crystal & case & theory & remark & harmonic vibrational wavenumber ν̃ [cm-1] & harmonic wavenumber with deuterium substituted for hydrogen [cm-1] \\
\hline
alpha-cristobalite SiO₂ (101) surface carrying 4.9 × 10¹⁴ single silanols/cm² & band of the bend of OH bonded to Hf and Si (one mode per cell) at the reacting site before the step O-HfCl3* + glycol → O-HfCl2(OCH2CH2OH)* + HCl (earlier: HfCl4 binds at O-H and loses Cl as HCl), A_cell = 1.6 nm² & r2SCAN+rVV10 & such values missed their lab check in r2SCAN+rVV10 & 1136 & 870 \\